First-principles data

Task: estimate the MACE-MPA-0 (machine-learned potential) result for rhombohedral ScAlO3 (space group R3c) (remark: without LO-TO splitting).
Answer: ω_max(Γ) 694 cm⁻¹

Task: estimate the PET-OMat-S (machine-learned potential) result for rhombohedral YInP2 (space group R-3m) (remark: without LO-TO splitting).
Answer: ω_max(Γ) 272 cm⁻¹

Task: estimate the GGA-PBE result for trigonal Pt2CuAl6 (space group P-3m1) (remark: without LO-TO splitting).
Answer: ω_max(Γ) 290 cm⁻¹

Task: estimate the MACE-MPA-0 (machine-learned potential) result for orthorhombic SrCuFeO3 (space group Amm2) (remark: without LO-TO splitting).
Answer: ω_max(Γ) 492 cm⁻¹

Q: What does LDA give for InGa4As5 (space group Imm2) (remark: without LO-TO splitting)?
A: The ω_max(Γ) is 270 cm⁻¹.

Task: estimate the MACE-MPA-0+D3(BJ) (machine-learned potential) result for monoclinic Hf2ZrS2Se4 (space group Cm) (remark: without LO-TO splitting).
Answer: ω_max(Γ) 299 cm⁻¹

Q: What does SevenNet-0 (machine-learned potential) give for trigonal ScInGa2O6 (space group P-3m1) (remark: without LO-TO splitting)?
A: The ω_max(Γ) is 642 cm⁻¹.

Q: What does MACE-MPA-0+D3(BJ) (machine-learned potential) give for MgCdZnO3 (space group P3m1) (remark: without LO-TO splitting)?
A: The ω_max(Γ) is 588 cm⁻¹.

Q: What does GGA-PBEsol give for Co2PdNi (space group Pmmm) (remark: without LO-TO splitting)?
A: The ω_max(Γ) is 261 cm⁻¹.

Q: What does PET-OMAD-S (machine-learned potential) give for trigonal ordered W0.5Mo0.5N (space group P-3m1) (remark: without LO-TO splitting)?
A: The ω_max(Γ) is 629 cm⁻¹.

Task: estimate the PET-OMat-S (machine-learned potential) result for CoCu4 (space group C2/m) (remark: without LO-TO splitting).
Answer: ω_max(Γ) 253 cm⁻¹

Q: What does PET-OMat-S (machine-learned potential) give for ZrNiSi2 (space group Pmn21) (remark: without LO-TO splitting)?
A: The ω_max(Γ) is 404 cm⁻¹.